Computed values

B2 PdIn, Fe substituting for Pd, 25% Fe
functional: LDA
near-Fermi-level density of states (DOS, window half-width ≈ 0.4 eV): 0.343 states/eV per atom
degree of spin polarisation around E$_{F}$: 7.03 %
net magnetic moment of the simulation cell (spin only): 1.806 μB
largest local spin magnetic moment μ$_{spin}$: 1.925 μB

WCoGe in P31m
functional: GGA-PBEsol
near-Fermi-level density of states (DOS, window half-width ≈ 0.4 eV): 1.029 states/eV per atom
degree of spin polarisation around E$_{F}$: -10.28 %
largest local spin magnetic moment μ$_{spin}$: 0.552 μB

TiWN in I41md, P substituting for N, 1 in 10
functional: r2SCAN+rVV10
near-Fermi-level density of states (DOS, window half-width ≈ 0.4 eV): 0.520 states/eV per atom

Ca$_{2}$LaCu in P4mm
functional: HISS
near-Fermi-level density of states (DOS, window half-width ≈ 0.4 eV): 0.856 states/eV per atom

Ta$_{3}$W$_{4}$Mo in P4/mmm, Nb substituting for Ta (site 2 of 2), 1 in 12
functional: HSE
near-Fermi-level density of states (DOS, window half-width ≈ 0.4 eV): 0.469 states/eV per atom

V$_{8}$W$_{5}$ in R$\bar{3}$m, neutral vacant W site (6-fold site), 52-atom cell
functional: GGA-PBEsol
near-Fermi-level density of states (DOS, window half-width ≈ 0.4 eV): 0.969 states/eV per atom

SiC in Cm, P substituting for Si (site 7 of 7), 14.3% P
functional: GGA-PBEsol
near-Fermi-level density of states (DOS, window half-width ≈ 0.4 eV): 0.094 states/eV per atom

FeB$_{4}$ in Pnnm, Al substituting for Fe, 1 in 8
functional: optB88-vdW
near-Fermi-level density of states (DOS, window half-width ≈ 0.4 eV): 0.336 states/eV per atom

orthorhombic PtSi in Pnma, Cu substituting for Pt, 12.5% Cu
functional: BEEF-vdW
near-Fermi-level density of states (DOS, window half-width ≈ 0.4 eV): 0.276 states/eV per atom

Pd$_{3}$B in Pnma
functional: LAK
near-Fermi-level density of states (DOS, window half-width ≈ 0.4 eV): 0.353 states/eV per atom

CaNiCuSi$_{2}$ in I$\bar{4}$m2, neutral vacant Cu site, 25-atom cell
functional: vdW-DF3-opt1
near-Fermi-level density of states (DOS, window half-width ≈ 0.4 eV): 0.499 states/eV per atom

Zr$_{5}$Sn$_{3}$P in P6$_{3}$/mcm, Pb substituting for Sn, 1 in 12
functional: BEEF-vdW
near-Fermi-level density of states (DOS, window half-width ≈ 0.4 eV): 0.540 states/eV per atom

Ca2AlO4 in I4/mmm, neutral Ca interstitial, 35-atom cell
functional: HSE12s
near-Fermi-level density of states (DOS, window half-width ≈ 0.4 eV): 0.477 states/eV per atom

VPt$_{2}$S$_{4}$Te$_{2}$ in P$\bar{1}$, neutral vacant Pt site, 36-atom cell
functional: r²SCAN
near-Fermi-level density of states (DOS, window half-width ≈ 0.4 eV): 0.353 states/eV per atom
degree of spin polarisation around E$_{F}$: 13.43 %
net magnetic moment of the simulation cell (spin only): 3.97 μB
largest local spin magnetic moment μ$_{spin}$: 1.375 μB

Mg$_{5}$AgZn$_{2}$ in Fmmm, neutral O in an interstitial position, 32-atom cell
functional: LDA
near-Fermi-level density of states (DOS, window half-width ≈ 0.4 eV): 0.311 states/eV per atom

TiTaCoRuAl$_{4}$ in Pmm2
functional: GGA-PBEsol
near-Fermi-level density of states (DOS, window half-width ≈ 0.4 eV): 0.661 states/eV per atom
E$_{mix}$ (ref. TiTaCo$_{2}$Al$_{4}$ and TiTaRu$_{2}$Al$_{4}$, both P4mm): 2.551 meV atom⁻¹

BaCu$_{2}$GaS$_{4}$ in I$\bar{4}$2m
functional: r²SCAN
near-Fermi-level density of states (DOS, window half-width ≈ 0.4 eV): 0.415 states/eV per atom

Ba$_{3}$Au$_{2}$Zn$_{2}$P$_{4}$ in P$\bar{3}$m1, Ag substituting for Zn, 1 in 8
functional: r²SCAN
near-Fermi-level density of states (DOS, window half-width ≈ 0.4 eV): 0.083 states/eV per atom

PtNb$_{2}$Se$_{6}$ in C2/m
functional: GGA-PBEsol
near-Fermi-level density of states (DOS, window half-width ≈ 0.4 eV): 0.228 states/eV per atom

ordered Ge$_{0.125}$Si$_{0.875}$ in R$\bar{3}$m, Sb substituting for Si (next to 6 Si), 1 in 28
functional: GGA-PBEsol
near-Fermi-level density of states (DOS, window half-width ≈ 0.4 eV): 0.454 states/eV per atom

TiWRu$_{3}$Co$_{3}$ in P$\bar{4}$m2, Mg substituting for Ti, 1 in 4
functional: GGA-PBEsol
near-Fermi-level density of states (DOS, window half-width ≈ 0.4 eV): 1.158 states/eV per atom

TiPt2S2Se4 in P-3m1, neutral Ti-on-Pt antisite, 36-atom cell
functional: N12-SX
remark: doubtful: the average over energy may be far from the value at the Fermi level itself, and can even change the other way
near-Fermi-level density of states (DOS, window half-width ≈ 0.4 eV): 0.180 states/eV per atom

Y$_{2}$ZrZn$_{3}$ in P$\bar{3}$m1, neutral vacant Y site, 36-atom cell
functional: HSE
near-Fermi-level density of states (DOS, window half-width ≈ 0.4 eV): 0.733 states/eV per atom

Ba$_{2}$Pt$_{3}$ZnSi$_{4}$ in C222
functional: HSE
near-Fermi-level density of states (DOS, window half-width ≈ 0.4 eV): 0.373 states/eV per atom

YScSi$_{3}$Ge$_{3}$ in C2/m
functional: WC
near-Fermi-level density of states (DOS, window half-width ≈ 0.4 eV): 0.360 states/eV per atom

Mg2Ga in P-62m
functional: r²SCAN
near-Fermi-level density of states (DOS, window half-width ≈ 0.4 eV): 0.299 states/eV per atom

La$_{2}$Pd$_{3}$AgP$_{4}$ in C222, Pt substituting for Pd (4-fold site), 1 in 9
functional: r²SCAN
near-Fermi-level density of states (DOS, window half-width ≈ 0.4 eV): 0.324 states/eV per atom

Mn$_{2}$CoGa in F$\bar{4}$3m, Li substituting for Ga, 1 in 8
functional: GGA-PBEsol
remark: doubtful
near-Fermi-level density of states (DOS, window half-width ≈ 0.4 eV): 0.642 states/eV per atom
degree of spin polarisation around E$_{F}$: 59.75 %
net magnetic moment of the simulation cell (spin only): 14.46 μB
largest local spin magnetic moment μ$_{spin}$: 2.792 μB

Ti$_{3}$NbN in Pm$\bar{3}$m, neutral vacant N site, 35-atom cell
functional: r2SCAN+D3(BJ)+SOC
near-Fermi-level density of states (DOS, window half-width ≈ 0.4 eV): 0.707 states/eV per atom

AuAg12Sn3 in Amm2
functional: LDA
near-Fermi-level density of states (DOS, window half-width ≈ 0.4 eV): 0.291 states/eV per atom

NbCo$_{2}$ in Fd$\bar{3}$m, Cr substituting for Nb, 1 in 8
functional: AM05
near-Fermi-level density of states (DOS, window half-width ≈ 0.4 eV): 1.484 states/eV per atom
degree of spin polarisation around E$_{F}$: -4.77 %
largest local spin magnetic moment μ$_{spin}$: 2.269 μB

LiSr3IrO6 in R-3c, La substituting for Sr, 1 in 12
functional: r²SCAN
remark: doubtful: the cells may differ in a second way, such as a distortion that only some of them made, so their differences needn't come from the stated change
near-Fermi-level density of states (DOS, window half-width ≈ 0.4 eV): 0.259 states/eV per atom
degree of spin polarisation around E$_{F}$: -88.22 %